First-principles data

CoAu<sub>3</sub>Cu<sub>2</sub>Sn<sub>6</sub> in No. 12; DFT (PBEsol); lowest zone-center optical phonon frequency (negative if imaginary): 37.37 cm-1
Zr2Ir2NiCuAl2 in P-4m2, neutral Ir-on-Al antisite, 32-atom cell; DFT (PBEsol); near-Fermi-level density of states (DOS, window half-width ≈ 0.4 eV): 0.585 states/eV per atom
Cu<sub>2</sub>AsO<sub>4</sub> in No. 141, neutral copper vacancy, 28 atoms per supercell; HSE06 hybrid DFT; near-Fermi-level density of states (DOS, window half-width ≈ 0.4 eV): 0.162 states/eV per atom; spin polarisation of the electronic states near the Fermi level: -99.81 %; M<sub>tot</sub> per cell: 5 Bohr magnetons; maximum atom-resolved spin moment: 0.654 Bohr magnetons
IrCu3 in P4/nmm; PET-OMat-S (machine-learned potential); elastic stiffness c44: 102.7 GPa; VRH Poisson's ratio: 0.313; aggregate compressional wave velocity V<sub>P</sub>: 4.629 km/s; isotropic aggregate V<sub>S</sub>: 2.414 km/s; Debye temperature (elastic): 345.3 K
Ra<sub>2</sub>TeH<sub>2</sub>, film with its surfaces parallel to the (101) planes, thickness: approx. 8 Å, indexing: ordered cell, substitution: F for outermost H; DFT (PBEsol); ionization energy: 2.66 eV
full-Heusler Co<sub>2</sub>FeAl, cobalt-site platinum, 1 in every 16 substituted; r2SCAN meta-GGA (remark: doubtful); near-Fermi-level density of states (DOS, window half-width ≈ 0.4 eV): 0.270 states/eV per atom; spin polarisation of the electronic states near the Fermi level: 28.10 %
IrNiO<sub>4</sub> in No. 13; r2SCAN meta-GGA (remark: doubtful); min. internuclear distance: 1.880 Å
Zr3C2Sn in P63/mmc, Mo substituting for Zr (3-fold site), 1 in 18; HSE06 hybrid DFT; near-Fermi-level density of states (DOS, window half-width ≈ 0.4 eV): 0.283 states/eV per atom
InAl<sub>5</sub>As<sub>5</sub>Sb in No. 6, arsenic-site sulfur (site 2 of 5), 1 in every 20 substituted; r2SCAN meta-GGA; unit-cell edge length a: 5.781 Å; unit-cell edge length b: 4.116 Å; c lattice constant: 12.40 Å; average distance from the dopant site to its 4 nearest neighbors: 2.551 Å; relative variation of the volume per atom: -0.464 %
Ge3Si in Pmm2, (010) surface, 13.0 Å film, hydrogen-capped; HSE06 hybrid DFT; conduction band minimum below the vacuum level: 3.56 eV
Ca<sub>2</sub>CoNaN in No. 123; DFT (PBEsol); near-Fermi-level density of states (DOS, window half-width ≈ 0.4 eV): 0.517 states/eV per atom
Sn6Ge9Si in Cm, neutral Sn vacancy (site 1 of 6), 32-atom cell; DFT (PBEsol) (remark: doubtful: it relaxed to a cell whose proportions differ from the given one's by over 8%); near-Fermi-level density of states (DOS, window half-width ≈ 0.4 eV): 0.226 states/eV per atom
Pd<sub>2</sub>ZnIn in No. 123, indium-site cadmium, 1 in every 8 substituted; GAM; near-Fermi-level density of states (DOS, window half-width ≈ 0.4 eV): 0.368 states/eV per atom
Cd<sub>2</sub>HgTe<sub>3</sub> in No. 44, (0 1 0) facet, d<sub>slab</sub> = 13.8 Å; HSE06 hybrid DFT; surface energy per unit area: 0.23 J m-2
A15 Nb<sub>3</sub>Ir, iridium-site silicon, 12.5% Si-doped; TM; near-Fermi-level density of states (DOS, window half-width ≈ 0.4 eV): 0.744 states/eV per atom
Ca2MgAu in P4/mmm, neutral Mg vacancy, 32-atom cell; DFT-LDA; near-Fermi-level density of states (DOS, window half-width ≈ 0.4 eV): 0.713 states/eV per atom